DFT results

When a neutral N-site vacancy (next to 6 Sc) in AlSc3N4 [#123] (vs. pure elements, 32 atoms/cell) is calculated with MACE-MPA-0 (machine-learned potential), the formation energy is 3.47 eV.